Computed values

crystal  space group  system  functional  remark  result
amorphous InGaZnO4 (cooled at 3 K/ps)  -  Zn atom (bonded to 4 O; 3.36 Å from the defect) at an O vacancy holding one H (charge +1; as H on metal; the missing O was bonded to 2 In and 1 Zn; nearest metals Zn at 1.8 Å, In at 2.1 Å, In at 2.1 Å, Ga at 3.3 Å and Zn at 3.5 Å)  r²SCAN  such values missed their lab check; a learned potential made the glass  ⁶⁷Zn quadrupole coupling C_Q (eQV_zz/h) -26.0 MHz; η<sub>Q</sub> 0.49
reaction Rh(EtCp)(chd)(g) + 2 HCHO(g) → Rh(s) + C6H6(g) + 7/2 C2H2(g) + 2 CO(g) + 4 H2(g)  -  chd: 1,3-cyclohexadiene  r²SCAN+rVV10//rev-vdW-DF2  this method missed its lab check, putting depositions too far uphill  electronic energy change of the reaction, ΔE 9.98 eV; reaction free energy at 200 °C with each gas at 1 bar 3.66 eV; reaction free energy at 300 °C with each gas at 1 bar 2.57 eV; reaction free energy at 400 °C with each gas at 1 bar 1.48 eV
gas-phase negative ion formation via e⁻ + Ge(O)H<sub>2</sub> → Ge(O)H + H⁻  -  -  B2GP-PLYP-D3(BJ)//ωB97X-D3(BJ)  not checked against measurements  thermochemical reaction threshold ΔE(0 K) 2.48 eV
Ce-doped polar orthorhombic HfO<sub>2</sub> (Pca2₁) with Ce on 25% of cation sites  -  stress-free, one quasi-random Hf24Ce8O64 cell  HSE  not checked against measurements  calculated E<sub>gap</sub> (counting any defect levels) 3.88 eV
Si(111):H with a single H on every topmost Si atom  -  C atom (in C9H24HfN3; bonded to 3 H and C; one of 3 alike) of the adsorbed product of the step Si-H* + Hf(NEtMe)4 → Si-Hf(NEtMe)3* + HNEtMe, coverage 0.87 per nm²  HSE06 ΔSCF on r²SCAN+rVV10 geometries  not checked against measurements; the product may have lower forms  C 1s BE shift referenced to C attached to 3 H and one C in TEMAHf vapor -0.32 eV
TiB<sub>2</sub> (titanium diboride)  P6/mmm  Al hopping between interstitial positions  r²SCAN  -  net atomic charge of Al from Bader analysis, lowest-energy state 1.95 e; μ(Al) in the lowest-energy state 0.0 Bohr magnetons; relaxation volume in the lowest-energy state 20.4 Å³; shortest Al–B interatomic distance in the most stable configuration 1.94 Å; shortest Al–Ti interatomic distance in the most stable configuration 2.44 Å
polar orthorhombic (Pca21) Hf0.5Zr0.5O2 with Sr on 3.12% of the cation sites and compensating vacancies on 1.56% of the O sites  -  (001) film at +2% biaxial strain, one quasi-random Zr16Hf15SrO63 cell, single domain, axis 1 the long one and 3 along the polarization as counted from fluorite  r²SCAN  not checked against measurements  elastic tensor component C<sub>11</sub> 195 GPa; elastic tensor component C<sub>22</sub> 344 GPa; elastic tensor component C<sub>33</sub> 340 GPa; elastic tensor component C<sub>23</sub> 101 GPa; elastic tensor component C<sub>13</sub> 53 GPa; elastic tensor component C<sub>12</sub> 53 GPa
C16 copper dialuminide  -  Li atom occupying an Al lattice site (Li<sub>Al</sub>)  GGA-PBEsol  not checked against measurements  minimum principal component of the elastic dipole tensor (positive = expansive) -1.9 eV; P<sub>2</sub>, elastic dipole tensor eigenvalue with P<sub>1</sub> ≤ P<sub>2</sub> ≤ P<sub>3</sub> (positive for expansion) -0.7 eV; highest principal component of the elastic dipole tensor, P<sub>max</sub> (positive for expansion of the host) 1.3 eV
amorphous In-Zn oxide (In:Zn = 1:3)  -  Zn atom (bonded to 4 O at 1.93 to 2.04 Å) (the lower in coupling of 2 such), defect-free, quenched sample 4  LAK on r²SCAN geometries  such values missed their lab check; a learned potential made the glass  ⁶⁷Zn quadrupole coupling C_Q (eQV_zz/h) 19.6 MHz
monoclinic (P21/c) Hf0.5Zr0.5O2 with Al on 3.12% of the cation sites, Sc on 3.12% of the cation sites and compensating vacancies on 1.56% of the O sites  -  stress-free, one quasi-random Hf15Zr15AlScO63 cell  r²SCAN+rVV10  -  theoretical density 7.728 g cm⁻³; ω<sub>eff</sub> of the polar phonons 347 cm^-1
wurtzite GaN with 16.7% Y on the cation sublattice  -  (0001) film at -2% biaxial strain, one quasi-random Ga40Y8N48 cell, single domain  r²SCAN  the same calculation in r2SCAN+rVV10 missed its lab check  piezoelectric charge constant d<sub>33</sub>,f of a clamped film, perpendicular to the film plane 2.66 pm/V
hydrolytic Si–N scission by the acid H<sub>3</sub>O⁺(aq) in a Si(NH<sub>2</sub>)<sub>2</sub>(OH)-NHSiH<sub>3</sub> cluster representing silicon nitride  -  3 further explicit waters, etchant at 1 mol/L, associative path  ωB97M-V/C-PCM//B3LYP-D4  this method missed its lab check  G(reactant complex) − G(separated reactants) at 25 °C -23.9 kJ mol⁻¹; first transition-state free energy referenced to the reactants at infinite separation (silicon–oxygen bond formation, 25 °C) -5.6 kJ mol⁻¹; ΔG of the first intermediate (adduct) vs. separated reactants at 25 °C -21.0 kJ mol⁻¹; Gibbs free energy of TS2 (3 H transfers) relative to the separated reactants at 25 °C -1.0 kJ mol⁻¹; free energy of intermediate 2 (an adduct) with respect to the isolated reactants at 25 °C -65.6 kJ mol⁻¹; free-energy change at 25 °C on going from the isolated reactants to the third transition state (formation of the Si-O bond) -20.7 kJ mol⁻¹
N dopant at the O site of amorphous In-Ga-O with cation ratio In:Ga = 1:5  -  at an O site originally bonded to Ga at 1.83 Å, Ga at 1.95 Å, Ga at 1.95 Å  HSE06 (relaxed in HSE06)  a learned potential made the glass; not checked against measurements, and a related check on crystals missed; one site in one model  (+/0) charge transition level below the CBM 1.06 eV; (0/−) charge transition level below the CBM 0.53 eV; (+/−) charge transition level above the VBM 2.37 eV; (+/0) charge transition level above the VBM 2.11 eV; (0/−) charge transition level above the VBM 2.64 eV
SiH<sub>3</sub>I* dissociation into SiH<sub>2</sub>I* and H* on the Si-terminated C49-TiSi<sub>2</sub>(021) surface (a < c < b)  -  -  RPBE//rev-vdW-DF2  it probably has a faster way to split; further bonds break past the saddle; the reactant is unbound in this method, so this means little  intrinsic activation energy of the surface step, from the adsorbed reactant 0.03 eV
gaseous HfF3Cl  -  -  PBE0-D3(BJ)  -  magnitude of the dipole moment 0.04 D; HOMO eigenvalue -10.06 eV; calculated HOMO-LUMO separation 9.00 eV; zero-point vibrational energy (ZPVE) 18.9 kJ mol⁻¹; S°_298 350 J/(mol K); calculated harmonic wavenumber of the strongest IR absorption band 665 cm^-1
diamond (carbon)  -  interstitial N (N<sub>i</sub>), charge +1, C2 but nearly C2v symmetry, local vibrational mode: the 2nd highest of 3, mostly of atoms other than the defect's N  r²SCAN  -  Δν<sub>harm</sub> (¹²C→¹³C, one C at 1.25 Å from defect N) -29.7 cm^-1
atomically adsorbed hydrogen on the Si termination of tetragonal MoSi<sub>2</sub>(112) after preadsorption of 14.5 Si atoms per nm²  -  1.24 nm² cell  optB88-vdW//rev-vdW-DF2  the same calculation in rev-vdW-DF2 missed its lab check on clean surfaces; the layer is metastable  E<sub>f</sub> [reference species: H<sub>2</sub>(g)] -0.77 eV; adsorption energy difference from the bare surface (positive if weaker) -0.23 eV
wurtzite AlN with 50% Sc on the cation sublattice  -  (0001) film at 0% biaxial strain, one quasi-random Al24Sc24N48 cell  r²SCAN  not checked against measurements  lattice constant a 3.377 Å; c 4.880 Å
gaseous Ru(CO)3(NCMe)⁺  -  doublet, cation of: (acetonitrile)tricarbonylruthenium  ωB97X-D3(BJ)  -  Ru Hirshfeld charge 0.38 e; lowest carbonyl ligand Hirshfeld charge q(CO) 0.07 e; highest Hirshfeld charge on any carbonyl ligand 0.13 e; Hirshfeld charge on the acetonitrile ligand 0.28 e; Hirshfeld atomic spin population of ruthenium 0.98; Hirshfeld spin population per carbonyl ligand (minimum value) 0.00
the gas-phase reaction Ir(EtCp)(chd) → Ir(chd) + EtCp  -  chd: 1,3-cyclohexadiene  r²SCAN-D4//PBE0-D3(BJ)  not checked against measurements  BDE_298 491.0 kJ mol⁻¹
4H-silicon carbide  P6<sub>3</sub>mc  interstitial N paired with a N atom occupying a C lattice site (N<sub>i</sub>–N<sub>C</sub>), 4H polytype, charge 0, Cs symmetry, atom: one of the defect's two N, with 1 N and 2 Si as neighbours  r²SCAN  -  Einstein wavenumber ν̃_E in the stiffest direction with the remaining atoms held fixed 935 cm^-1; Einstein-oscillator wavenumber ν̃_E for one atom vibrating along its second-stiffest axis in an otherwise rigid lattice 916 cm^-1; lowest principal Einstein frequency of the atom with the rest of the lattice held fixed 292 cm^-1
HF adsorbed on Mo(110) precovered with 10.7 O per nm²  -  1.12 nm² cell  optB88-vdW//rev-vdW-DF2  the same calculation in rev-vdW-DF2 missed its lab check on clean surfaces; the layer has a lower arrangement that the search missed  adsorbate binding energy (negative = attractive) -0.44 eV; adsorption energy difference from the bare surface (positive if weaker) -0.12 eV
(Al, Nb) co-doped Ruddlesden-Popper Sr<sub>3</sub>Ti<sub>2</sub>O<sub>7</sub> (1 Al and 1 Nb on Ti sites per 2 formula units)  -  lowest arrangement found, stress-free, space group Amm2, the ideal Ruddlesden-Popper cell's axes a ≤ b  GGA-PBEsol  not checked against measurements  a 3.877 Å; unit cell parameter b 3.877 Å; lattice constant c 20.293 Å; unit-cell volume per formula unit (V/Z) 152.54 Å³; average M–X–M angle between connected octahedra 178.5 °
gaseous PbF  -  name: lead monofluoride  ωB97X-D3(BJ)  -  internuclear separation R(Pb–F) 2.056 Å